Calculated properties

formula	system	method	remark	segregation energy from a substitutional site in bulk Cu (negative if bound) (most stable site) [eV]
S at the Σ5 (310)[001] symmetric tilt grain boundary in fcc Cu	one solute atom per 0.81 nm²	r2SCAN	this method missed its lab check	-1.03